Compound, Space group, Case, Functional, Remark, Result
orthorhombic GeSe, -, Cl at an interstitial site, DD-RSH-CAM, the guest may have taken a host atom's site; this charge state isn't settled, "d_min(Cl–Ge), q = +3 2.46 Å; d_min(Cl–Ge), q = +1 2.44 Å; d_min(Cl–Ge), q = 0 2.40 Å"
Ge4Se3S, P-1, "interstitial Cl, an ordered alloy", r2SCAN+rVV10, -, "d_min(Cl–Ge), q = +1 2.14 Å; d_min(Cl–Ge), q = -1 2.26 Å"